ωB97M-V/SMD//B3LYP-D4 with 12 explicit outer waters run on monocation [VOCl(OH)(H2O)3]⁺ in water solution, octahedral, S = 0 finished: net IAO charge on the outer-sphere waters = 0.52 e
PBEsol on HSE06 geometries run on β-Ga2O3, nitrogen at an interstitial site, +1 charge state, spin-1, near-Cs symmetry finished: sum of Ga atomic spin populations = 0.12 electrons, sum of N atomic spin populations = 0.99 electrons, sum of O atomic spin populations = 0.89 electrons
r2SCAN+rVV10 run on an adatom of Ge on free-standing monolayer 2H-WSe2 finished: favored charge state with the Fermi energy at the gap centre = 0.00 e
HSE06 on r2SCAN geometries run on a-InGaZnO (In:Ga:Zn = 5:1:3), O atom (bonded to 2 In, 1 Ga and 1 Zn at 1.84 to 2.28 Å), defect-free, melt-quenched sample 1 (remark: such values missed their lab check; a learned potential made the glass) finished: ¹⁷O quadrupole coupling constant (C_Q) = 2.01 MHz
r2SCAN+rVV10 run on layered hexagonal Al0.83Sc0.17N doped with 2.08 cat% Lu, held flat, stress-free, Al39Sc8LuN48 SQS supercell, one configuration finished: average QTAIM atomic charge of Al = 2.52 e, average QTAIM atomic charge of Lu = 1.92 e, average QTAIM atomic charge of Sc = 1.88 e, average QTAIM atomic charge of N = -2.40 e
scalar-relativistic MP2 run on isolated neutral Ni–Au diatomic system, lowest electronic state found, relative to the separated-atom limit (remark: not checked against measurements) finished: interaction potential at an internuclear distance of 1.5 Å = 15.03 eV, interaction potential at an internuclear distance of 1.6 Å = 8.449 eV, interaction potential at an internuclear distance of 1.8 Å = 1.296 eV, interaction potential at an internuclear distance of 2 Å = -1.552 eV, interaction potential at an internuclear distance of 2.2 Å = -2.469 eV
ωB97M-V//ωB97X-D3(BJ) run on TaCl5 + N2H4 → Ta(NH2NH)Cl4 + HCl (gas-phase protonolysis) (remark: this method missed its lab check on transition metals' reaction enthalpies) finished: enthalpy of reaction at 298 K = -27.7 kJ/mol, ΔG of reaction at 100 °C and 1 bar = -19.6 kJ/mol, ΔG of reaction at 200 °C and 1 bar = -17.8 kJ/mol, ΔG of reaction at 300 °C and 1 bar = -16.3 kJ/mol, ΔG of reaction at 400 °C and 1 bar = -14.9 kJ/mol
r2SCAN-D4/SMD//B3LYP-D4 run on OH⁻ attack on a B(OH)2-NHSiH3 cluster representing SiBN with B–N bond rupture in aqueous medium, 3 extra explicit H2O, [etchant] = 1 M, associative pathway (remark: this method missed its lab check; the change with temperature is unreliable) finished: log10 k (Eyring, per bond, k in s⁻¹, 80 °C, 1 M etchant) = 3.6
HSE06 on r2SCAN geometries run on InGaZnO4 (R3m) with Ge on 11.1% of the In sites (1.4×10²¹ cm⁻³), crystal with Ga and Zn in separate layers, periodic array of neutral dopants, at the undoped r2SCAN lattice, no spin-orbit coupling (remark: this method missed its lab check) finished: Fermi level with the valence band maximum set to zero = 4.050 eV, optical band gap widening = 1.067 eV, optical effective mass of the conduction electrons = 0.446 m_0, plasma energy E_p without background dielectric screening = 2.05 eV
r2SCAN+rVV10 run on polar Pca2₁ phase of HfO2 with 6.25 cat.% Ce, (111) epitaxial film, +1% biaxial strain, alloy modeled by one Hf30Ce2O64 SQS (remark: not checked against measurements) finished: mean static relative permittivity at constant strain = 23.1, out-of-plane static relative permittivity of the film, strain-clamped = 22.4, one third of the trace of the optical dielectric tensor = 4.87, ε_11^S (static, a = long axis) = 20.3, static relative permittivity ε_r along the b axis at constant strain = 25.1, ε_33^S (static, polar axis c) = 24.0
RPBE//rev-vdW-DF2 run on CH3C(CH)CHC(CH2)CH2* → CH3C(C)CHC(CH2)CH2* + H* on Ru(10-15) (remark: not checked against measurements) finished: reaction energy for separately adsorbed reactants and products = -0.44 eV
r2SCAN meta-GGA run on amorphous gallium zinc oxide with an atomic Ga:Zn ratio of 5:1, H atom (of a hydroxyl; nearest O at 0.974 and 2.06 Å; its O has Ga at 1.88 Å (which has 4 O), Ga at 1.99 Å (5 O)) at an O vacancy holding two H (charge +2; as one H on metal and a hydroxyl; the missing O was bonded to 3 Ga; nearest metals Ga at 1.8 Å, Ga at 1.9 Å, Ga at 2.2 Å, Ga at 3.4 Å and Ga at 3.7 Å) (remark: such values missed their lab check, which had only other elements; a learned potential made the glass) finished: C_Q(²H) = 0.268 MHz, electric field gradient asymmetry parameter = 0.06
rev-vdW-DF2 run on SiHI2(ads) on NiSi2(111) with Si termination (remark: this method missed its lab check) finished: formation energy w.r.t. HI(g) + SiH4(g) + H2(g) = -2.48 eV
LDA on r2SCAN+rVV10 geometries run on substrate-free Hf0.5Zr0.5O2 film with a thickness of 8 cation layers, cut parallel to the (011) plane of the polar Pca21 crystal, polar c axis, layer-by-layer Hf/Zr ordering, 1 adsorbed NH3 per face per 37 Å² surface unit cell (remark: not checked against measurements; it may have no barrier to the lower form; sensitive to the arrangement of H; only metastable) finished: vacuum level difference between the polar faces (positive minus negative) = -1.92 eV
HSE06 hybrid DFT run on Si, carbon at an interstitial site neighboring carbon at an interstitial site, charge -1, spin 1/2, about Cs symmetry, nucleus: C with 3 Si at 1.79 to 1.86 Å, part of the defect and with the most spin finished: A_iso(¹³C) = 53.2 MHz, b(¹³C) (where A∥ = a + 2b) = 50.7 MHz, N↑ − N↓ in the atom's Voronoi cell = 0.593 electrons, local s-channel spin population (PAW-sphere projection) = 0.017 electrons, site-projected net spin of p character (PAW sphere) = 0.289 electrons
rev-vdW-DF2 run on CCHCHCHCC(ads) on RuAl(100) with Al termination finished: net atoms-in-molecules (AIM) charge of the adsorbate = -3.90 e, change in work function due to adsorption of one adsorbate per 1.07 nm² = 0.33 eV, highest unscaled harmonic adsorbate frequency ω_max = 3045 cm^-1
r2SCAN meta-GGA run on Ru2Si (Pnma, orthorhombic) (remark: not checked against measurements) finished: ballistic conductance per unit area across the (001) plane = 0.544 ×10¹⁵ S/m², ballistic conductance per unit area across the (100) plane = 0.502 ×10¹⁵ S/m², ballistic conductance per unit area across the (010) plane = 0.754 ×10¹⁵ S/m², ballistic conductance per unit area across the (110) plane = 0.655 ×10¹⁵ S/m², ballistic conductance per unit area across the (101) plane = 0.547 ×10¹⁵ S/m², ballistic conductance per unit area across the (011) plane = 0.697 ×10¹⁵ S/m²
HSE06 on r2SCAN geometries run on amorphous InGaZnO4 (cooled at 3 K/ps), Ga atom (with a share of the trapped electrons; neighbours O at 1.86, 1.89 and 2.14 Å; nearest metal Zn at 2.49 Å; 1.63 Å from the defect) at an O vacancy (charge 0; the missing O was bonded to 1 In, 1 Ga and 2 Zn; nearest metals Ga at 1.6 Å, Zn at 1.9 Å, Zn at 2.5 Å, In at 2.5 Å and Ga at 3.5 Å) (remark: such values missed their lab check; a learned potential made the glass) finished: gallium-71 quadrupolar coupling C_Q = 28.0 MHz, electric field gradient asymmetry parameter = 0.51
DFT-LDA run on polar orthorhombic (Pca21) Hf0.5Zr0.5O2, film orientation (011), biaxial strain +2%, alloy model: one Hf16Zr16O64 SQS, domain state: single, tensor axes: 1 = long axis, 3 = P direction from the fluorite reference (remark: not checked against measurements) finished: e33 piezoelectric coefficient = -1.70 C m⁻², e31 piezoelectric coefficient = -2.08 C m⁻², e32 piezoelectric coefficient = -1.81 C m⁻², e15 piezoelectric coefficient = -0.39 C m⁻², e24 piezoelectric coefficient = 0.67 C m⁻²
B2GP-PLYP-D3(BJ)//ωB97X-D3(BJ) run on gaseous VCl3(NHMe)⁻, triplet, anion of: trichloro(methylamido)vanadium (remark: the singlet is spin-contaminated, so the true gap is probably about twice this) finished: electronic energy difference (singlet minus triplet) = 0.57 eV
r2SCAN meta-GGA run on TiAl (P4/mmm), free-standing 0.76 nm diameter [110] nanowire, indices of the four-atom cell, 8 atoms per repeat, as Al4Ti4 finished: bond deficit of the ideal cut normalised to the bulk bond count (r_cut = 3.37 Å) = 33 %, fraction of undercoordinated atoms in the ideal bulk-cut structure = 88 %
HSE06 (partly with r2SCAN force constants) + T-matrix run on zinc-blende BP (F-43m), interstitial Si, charge +2 (remark: not checked against measurements; from a small supercell, whose images affect the defect strongly; the force constants are rough) finished: resonant frequency of phonon–defect scattering = 5.8 THz
r2SCAN ΔSCF on r2SCAN+rVV10 geometries run on HfO2(-111) (monoclinic, hydroxylated, 2.3 terminal OH nm⁻² + 2.3 bridging OH nm⁻²), O atom (bonded to C) of intact adsorbed CO, surface coverage 0.76 nm⁻² (remark: its lab check passed, but had no case like this) finished: O 1s CLS in the initial-state approximation, relative to the substrate peak = 3.71 eV
r2SCAN meta-GGA run on α-quartz SiO2 (P3221, trigonal), interstitial oxygen neighboring hydrogen at an interstitial site, total magnetization (μB): 0 for q = +1, 1 for q = 0, metastable minimum for q = 0 (remark: a lower electronic state was found; the carrier changes its orbital on the way; one vibration describes it poorly; such barriers missed their lab check, and real ones can be far lower) finished: ΔE_b for hole capture, q = 0 (classical, from potential energy curves along the configuration coordinate) = 0.32 eV